Calculations on Nb2Al3 (space group P4/m) (on the lattice of Zr2Al3) with HISS+SOC yield a density of states within about 0.2 eV of the Fermi energy of 0.414 states/eV per atom. Calculations on tetragonal Rh3Cu2In (space group P4/mmm) (fixed Rh3Zn2In cell) with r2SCAN yield a density of states within about 0.2 eV of the Fermi energy of 0.826 states/eV per atom, a spin polarization P close to the Fermi level of -45.52 %, a maximum atom-resolved spin moment of 0.954 μ_B, a directionally averaged bare plasma frequency of 4.945 eV, an in-plane Drude plasma frequency of 5.104 eV and an intraband plasma frequency ω_p (E ∥ c) of 4.609 eV. Calculations on cubic Zr2MoPd (space group Fm-3m) with PET-OMat-S (machine-learned potential) yield a B_0 of 147 GPa. With SevenNet-0+D3(BJ) (machine-learned potential), we obtain for monoclinic InAl2As2Sb (space group Pm) an enthalpy of formation of -0.24 eV/atom. With PBEsol, we obtain for tetragonal ZnTl2Se4 (space group P-42m) an isotropic shear modulus μ (Hill approximation) of 16.32 GPa, a polycrystalline Young's modulus (Hill) of 42.12 GPa, a second-order elastic constant C11 of 46.36 GPa, a second-order elastic constant C12 of 25.46 GPa, a second-order elastic constant C13 of 28.04 GPa and a second-order elastic constant C33 of 46.47 GPa. Calculations on trigonal ZrVBr6 (space group P-31m) (P = 1.5 GPa) with HISS yield a calculated band gap E_g of 3.02 eV. Calculations on K2MgI4 (space group I4/mmm) with BLYP yield an enthalpy of formation of -1.36 eV/atom. Calculations on cubic SnHfF6 (space group Fm-3m) with HSE06 yield a calculated band gap E_g of 5.84 eV.